Co3RuNi2Ga6 [I4mm, no. 107]; PBEsol; energy of formation: -0.36 eV per atom
Hf3WAl8 [Cm, no. 8], neutral Hf-site vacancy (VHf) (next to 12 Al and 4 Hf), periodic cell with 36 atoms; HSE06; density of states within about 0.4 eV of the Fermi level: 0.394 states/eV per atom
MgCdHgTe3 [P-4m2, no. 115], vanadium atom occupying a Cd lattice site, 1 out of 4; r²SCAN; lattice constant a: 4.636 Å; lattice constant c: 19.29 Å; mean distance from the doped site to its 4 nearest neighbours: 2.743 Å; change in volume per atom: -0.851 %
Al4AsSb3 [P3m1]; r²SCAN; volume: 27.8 Å³ per atom